DFT results

With DFT-LDA, we obtain for monoclinic CoFe in P2/c, no. 13 a magnetic moment of 1.97 μ_B/atom. In the lab, CoFe (Pm-3m) shows a saturation moment per atom of 2.42 μB (ordered alloy).

Calculations on hexagonal Y3TiO6 in P-62m, no. 189 (+2% biaxial strain in the (0001) plane) with HSE03 yield a magnetic moment of 0.09 μ_B/atom.

Calculations on tetragonal Co3Pd3Sb2 in P4mm, no. 99 with DFT-LDA yield a magnetic moment of 0.16 μ_B/atom.

Calculations on tetragonal LiFeF4 in I41/amd, no. 141 (at 7.5 GPa) with mBJ (remark: not the ground state) yield a magnetic moment of 0.83 μ_B/atom.

With GGA-PBE, we obtain for orthorhombic VWO5 in Pmn21, no. 31 (on the lattice of SnWO5) a magnetic moment of 0.13 μ_B/atom.

With GGA-PBE, we obtain for tetragonal MnCoPt3Pd3 in P-4m2, no. 115 (-1.2% uniaxial strain along [001]) a magnetic moment of 0.97 μ_B/atom.

With GGA-PBEsol, we obtain for monoclinic cobalt monoaluminide (CoAl) in Cm, no. 8 (-2% biaxial strain in the (010) plane) a magnetic moment of 0.09 μ_B/atom.

With rSCAN, we obtain for monoclinic NaFeSn2O6 in C2/c, no. 15 (spins ferromagnetic) a magnetic moment of 0.50 μ_B/atom.

With r2SCAN meta-GGA, we obtain for monoclinic Mn5SbCo2O12 in C2/m, no. 12 a magnetic moment of 1.20 μ_B/atom.

Calculations on orthorhombic Cr3Hf2ZrN6 in Amm2, no. 38 (at 12 GPa) with GGA-PBEsol yield a magnetic moment of 0.62 μ_B/atom.

Calculations on orthorhombic TaTiO4 in Cmmm, no. 65 (+1.5% biaxial strain in the (100) plane) with GGA-PBE yield a magnetic moment of 0.13 μ_B/atom.

With PW91, we obtain for Fe3Pt4Ni5 in Pmmm (+2.4% uniaxial strain along [001]) a magnetic moment of 1.14 μ_B/atom.

Calculations on monoclinic KFe2F5 in C2/c, no. 15 with PBE+U yield a magnetic moment of 0.00 μ_B/atom.

With GGA-PBEsol, we obtain for Ba3IrMn2O9 in R3m (-1.5% biaxial strain in the (0001) plane) a magnetic moment of 0.07 μ_B/atom.

With r2SCAN meta-GGA, we obtain for trigonal FePtNi in P3m1, no. 156 a magnetic moment of 1.36 μ_B/atom.

With GGA-PBEsol, we obtain for orthorhombic Fe4Co in Fmmm, no. 69 (+2% biaxial strain in the (001) plane, other dimensions held) a magnetic moment of 2.34 μ_B/atom.

Calculations on cubic Cs2AgTiF6 in Fm-3m, no. 225 with GGA-PBEsol yield a magnetic moment of 0.10 μ_B/atom.

Calculations on Mn3CuP2O9 in P-1 with PBE+U yield a magnetic moment of 0.00 μ_B/atom.

Calculations on K2NiF4-type Sr2MnO4 with DFT-LDA (remark: not the ground state) yield a magnetic moment of 0.43 μ_B/atom.

Calculations on Fe2W Laves phase with GGA-PBE (remark: doubtful) yield a magnetic moment of 0.39 μ_B/atom.

With BLYP, we obtain for gamma′-Fe3NiN a magnetic moment of 1.56 μ_B/atom. When it is measured, the saturation moment per atom is 1.44 μB.

Calculations on tetragonal HfZrCo6B in P4mm, no. 99 with GGA-PBE yield a magnetic moment of 0.30 μ_B/atom.

Calculations on FePtNi6 in P4/mmm (-0.5% biaxial strain in the (110) plane) with GGA-PBEsol yield a magnetic moment of 0.85 μ_B/atom.

With DFT-LDA, we obtain for orthorhombic Sr2Mn2O5 in Pbam, no. 55 (remark: not the ground state) a magnetic moment of 0.89 μ_B/atom.

With vdW-DF-cx+U, we obtain for monoclinic vanadous chloride (VCl2) in C2/m, no. 12 a magnetic moment of 0.00 μ_B/atom.

With DFT-LDA, we obtain for cubic Fe7Ni in Im-3m, no. 229 (+1.6% biaxial strain in the (111) plane) a magnetic moment of 2.19 μ_B/atom.

Calculations on orthorhombic PbBiFeTiO6 in Imm2, no. 44 (-1.5% biaxial strain in the (100) plane) with DFT-LDA yield a magnetic moment of 0.50 μ_B/atom.

Calculations on rhombohedral Co2Al3 in R-3m, no. 166 with LAK yield a magnetic moment of 0.52 μ_B/atom.

With r2SCAN meta-GGA, we obtain for monoclinic La3V5SnO14 in C2, no. 5 a magnetic moment of 0.09 μ_B/atom.

Calculations on rhombohedral Co3Fe in R-3m, no. 166 with GGA-PBEsol yield a magnetic moment of 1.82 μ_B/atom.

Calculations on rhombohedral AuFeOS in R3m, no. 160 (+2.4% biaxial strain in the (0001) plane) with r2SCAN meta-GGA yield a magnetic moment of 0.55 μ_B/atom.

Calculations on tetragonal MnFePt2 in P4/mmm, no. 123 (on the lattice of MnFeNi2) with GGA-PBEsol yield a magnetic moment of 1.21 μ_B/atom.